DFT results

AgCdCO3H in P-6m2, #187 | DFT (PBEsol) | elastic constant C33: 129.1 GPa | elastic constant C44: 5.60 GPa | Poisson's ratio (Hill average): 0.433 | longitudinal speed of sound in a polycrystal: 4.179 km/s | transverse speed of sound in a polycrystal: 1.433 km/s | elastic Debye temperature: 212.3 K
Cd3S3SeSn in P4/mmm, #123 | DFT (PBEsol) | elastic constant C33: 137.4 GPa | elastic constant C44: 25.49 GPa | Poisson's ratio (Hill average): 0.304 | longitudinal speed of sound in a polycrystal: 4.409 km/s | transverse speed of sound in a polycrystal: 2.341 km/s | elastic Debye temperature: 281.2 K
Al2CS in I-42d | PBEsol+D3 | elastic constant C33: 176.5 GPa | elastic constant C44: 96.25 GPa | Poisson's ratio (Hill average): 0.260 | longitudinal speed of sound in a polycrystal: 8.884 km/s | transverse speed of sound in a polycrystal: 5.062 km/s | elastic Debye temperature: 676.5 K
NiSe2 in P63mc | HSE06+D3(BJ) | elastic constant C33: 77.86 GPa | elastic constant C44: 14.69 GPa | Poisson's ratio (Hill average): 0.325
AgNb4 in I4/m, #87, lattice fixed to that of Mo4Ag | DFT (PBEsol) | elastic constant C33: 347.1 GPa | elastic constant C44: 84.64 GPa | Poisson's ratio (Hill average): 0.369 | longitudinal speed of sound in a polycrystal: 5.944 km/s | transverse speed of sound in a polycrystal: 2.712 km/s | elastic Debye temperature: 363.9 K
Al4CoCu2 in P4/mmm, #123 | DFT (r2SCAN) | elastic constant C33: 215.8 GPa | elastic constant C44: 97.18 GPa | Poisson's ratio (Hill average): 0.265 | longitudinal speed of sound in a polycrystal: 6.758 km/s | transverse speed of sound in a polycrystal: 3.823 km/s | elastic Debye temperature: 530.6 K
ZrNi4Zn2Ge in P4/mmm | DFT (r2SCAN) | elastic constant C33: 181.6 GPa | elastic constant C44: 72.62 GPa | Poisson's ratio (Hill average): 0.365 | longitudinal speed of sound in a polycrystal: 5.175 km/s | transverse speed of sound in a polycrystal: 2.388 km/s | elastic Debye temperature: 341.3 K
KB2AsO6 in R-3 | DFT (r2SCAN) | elastic constant C33: 71.29 GPa | elastic constant C44: 23.76 GPa | Poisson's ratio (Hill average): 0.241 | longitudinal speed of sound in a polycrystal: 6.519 km/s | transverse speed of sound in a polycrystal: 3.810 km/s | elastic Debye temperature: 557.7 K